First-principles data

[MS-PBEl] In2BiS4 in Imma (remark: doubtful: the average over energy may be far from the value at the Fermi level itself, and can even change the other way): density of states within about 0.4 eV of the Fermi level = 0.253 states/eV per atom
[GFN1-xTB (tight binding)] TaWMo2Se8 in P-6m2, biaxial ε∥ = -1.5%, (0001) plane (remark: doubtful: it relaxed to a cell whose proportions differ from the given one's by over 8%): density of states within about 0.4 eV of the Fermi level = 0.391 states/eV per atom, energy relative to the unstrained cell = 4.769 meV/atom, mean in-plane stress, positive in tension = -2.685 GPa